Computed values

Compound, Symmetry, System, Theory, Remark, Result
near-interface Si dangling bond with three Si back-bonds at HfSiO4/Si(001), -, "0.6 Å into the Si from interface 1, the upper (001) face of Si against HfSiO4, total charge 0, reaction: Si-H + HF → Si-F + H2", r2SCAN+rVV10, one path at one site in one model; not checked against measurements, "energy of the reaction's starting structure, taking the isolated uncharged passivated site plus HF in vacuum as zero -0.58 eV; TS energy vs. isolated neutral passivated site + HF(g) 0.71 eV; energy of the reaction end point, taking the isolated charge-neutral passivated site plus HF(g) as zero -0.84 eV; reaction energy from isolated reactants to isolated products -0.88 eV"
rhombohedral Bi2Te3, R-3m, interstitial W, DD-RSH-CAM, this charge state isn't settled, "nearest-neighbour W–Te distance, charge state +3 2.83 Å; nearest-neighbour W–Te distance, charge state +2 2.75 Å; nearest-neighbour W–Te distance, charge state 0 2.45 Å"
CoSi2, "Fm-3m, no. 225", "Ar_i, Ar on the Co site with that Co pushed off-site, p(Ar) = 1 bar, provided no compound forms", RPBE on rescaled r2SCAN geometries, not checked against measurements, log10 of the argon solubility (atoms per host atom) at 100 °C -108.7; log10 of the argon solubility (atoms per host atom) at 400 °C -63.1; log10 of the argon solubility (atoms per host atom) at 800 °C -41.9
ferroelectric orthorhombic HfO2, -, "Vac_O-F_O pair, charge 0, spin 1/2, on the O site with 3 Hf at a mean 2.10 Å and the O site with 4 Hf at a mean 2.18 Å, about C1 symmetry, nucleus: Hf with 5 O at 2.05 to 2.33 Å and 1 F at 2.33 Å, with the most spin", PBEsol on HSE06 geometries, "hardly checked against measurements for such a metal; the electron may be partly the host's own; the orbital term is left out, and may be large; the isotropic part lacks core polarization", ¹⁷⁷Hf Fermi contact hyperfine interaction 0.04 MHz; dipolar ¹⁷⁷Hf hyperfine coupling constant T (A∥ = a_iso + 2T) -4.71 MHz
"In-Ga-Zn oxide (amorphous, 3:1:1 metal atomic ratio)", -, "In atom (bonded to 6 O; 3.45 Å from the defect) at interstitial H (charge -1; as H on metal; nearest metals Ga at 1.8 Å, In at 1.9 Å, Zn at 3.0 Å, In at 3.4 Å and In at 3.4 Å)", DFT-r2SCAN, "not checked against measurements; a learned potential made the glass; usually not the lowest form at this charge; without the cell's charged background, about 0.2 eV higher per unit of positive charge; with the core hole its sign may differ", "initial-state chemical shift of the In 1s binding energy from its mean in the defect-free film -0.59 eV; In 1s binding energy shift in the initial-state approximation, relative to the same atom without the defect 0.04 eV"
otherwise H-covered Si(110), -, "band of the Si-H stretch of SiH bonded to three Si (2 modes per cell) beside the reacting site before the step SiH3CH3(g) → SiH3* + CH3* (at two bonded surface atoms (bare Si and bare Si)), 1.3 nm² cell", rev-vdW-DF2, -, avg. bond length (stretching bonds) 1.506 Å
surface reaction O2(ad) → 2 O(ad) on Ir(111) with coadsorbed CO (7.8 nm⁻²), -, lateral cell area: 1.03 nm², harmonic transition-state theory on rev-vdW-DF2, this method missed its lab check on clean surfaces' barriers, "log10 k_fwd (s⁻¹) at 200 °C 11.5; log10 k_fwd (s⁻¹) at 300 °C 11.8; log10 k_fwd (s⁻¹) at 400 °C 12.0; 300 °C reverse rate constant per site at unit coverages, log10(k/s⁻¹) -7.0"
α-cristobalite SiO2(101) at a hydroxyl coverage of 4.9 nm⁻² (one OH per silanol Si), -, "reaction Ge-O-H* + InMe3 → Ge-O-InMe2* + CH4 (next cycle's ligand exchange; following O-H* + GeCl4 → O-GeCl3* + HCl and then O-GeCl3* + H2O → O-GeCl2(OH)* + HCl and then O-GeCl2(OH)* + H2O → O-GeCl(OH)2* + HCl and then O-GeCl(OH)2* + H2O → O-Ge(OH)3* + HCl; the grafted Ge is bonded to one O of the surface), lateral cell size 1.63 nm²", rev-vdW-DF2//r2SCAN+rVV10, not checked against measurements, adsorption energy E_ads of the reactant (negative = exothermic) -0.75 eV; overall reaction energy ΔE (isolated reactants → isolated products) -1.56 eV; E(separated products) − E(separated reactants) at the best site found -1.74 eV; ΔE_rxn from separated reactants to products still adsorbed on the surface -1.67 eV; energy required to desorb the gaseous product 0.12 eV
amorphous Ga-Zn oxide (Ga:Zn = 1:1), -, "Zn atom (bonded to 3 O; to 4 O without the defect; 1.61 Å from the defect) at an O vacancy (charge 0; the missing O was bonded to 1 Ga and 3 Zn; nearest metals Zn at 1.5 Å, Zn at 1.6 Å, Zn at 1.9 Å, Ga at 1.9 Å and Zn at 3.7 Å)", LAK on r2SCAN geometries, such values missed their lab check; a learned potential made the glass, ⁶⁷Zn NMR quadrupolar coupling parameter C_Q -17.1 MHz
amorphous In-Ga oxide (In:Ga = 2:1), -, "O atom (neighbours In at 2.02 Å (which has 5 O), In at 2.05 Å (5 O), In at 2.19 Å (6 O); 2.14 Å from the defect) at an O vacancy (charge +2; the missing O was bonded to 4 In; nearest metals In at 2.3 Å, In at 2.3 Å, In at 2.5 Å, In at 2.7 Å and Ga at 3.8 Å), 1 eV broadening, energy scale calibrated to ZnO's measured peak", r2SCAN with half a core hole, not checked against measurements; a learned potential made the glass, "O K-edge absorption cross section at the 1st of 3 peaks 1.22 Mb; O K-edge XANES peak height (absolute cross section, 2nd of 3 peaks) 0.73 Mb; O K-edge XANES peak cross-section (peak 3 of 3) 0.47 Mb"
Cr segregant at the Al-terminated Rh(111)/α-Al2O3(0001) coincidence interface, -, "one impurity atom per 0.75 nm², near-coincidence match of 3:1 surface cells, in-plane rotation 30°, misfit accommodated by straining Al2O3 -2.2% and -2.2%", DFT-r2SCAN, "not checked against measurements; an idealized interface, with no sites tried inside the Al2O3; the cell's two interfaces act on each other across the thin layer; the host has moments that may be an artifact", "impurity segregation energy from substitutional solution in bulk rhodium, energetically most favourable site (negative if bound) -0.28 eV"
H_i in a-Al-Sn-Zn-O (Al:Sn:Zn = 1:2:4), -, -, DFT-HSE06, "a learned potential made the glass; not checked against measurements; leaves out levels buried in the valence band; some of its traps are shallow in r2SCAN, and may ionise in a larger cell", "σ over sites of the occupied KS defect-level energy (q = -1, OH beside two trapped electrons) 0.51 eV"